DFT results

When Au (Fm-3m) at ambient pressure is measured, the electron–phonon coupling constant is 0.13 (femtosecond pump-probe reflectivity). When Au (at 8 GPa) is calculated with DFT (PBEsol), the electron-phonon coupling constant λ is 0.139 and the electrons' mean free path at 300 K is 43.73 nm.